First-principles data

Formula, Space group, Method, Energy above this phase of the lowest-lying other polymorph found by crystal structure prediction (both optimised with a machine-learned force field) [meV atom⁻¹]
AuPd5Eu2H, "Pmmm, no. 47", a learned potential, -27
Mn4KNCl6, "F-43m, no. 216", a learned potential, -32
FeLa2KO4, "P-3m1, no. 164", a learned potential, 8
Mn4Ge, I4/m, a learned potential, -29
LiCoSbO4, Imma, a learned potential, -49
Be3MgO4, "Pmn2_1, no. 31", a learned potential, 29
WFeZn2O6, "P1, no. 1", a learned potential, -5
Nb2TiO3, "P4/mmm, no. 123", a learned potential, 114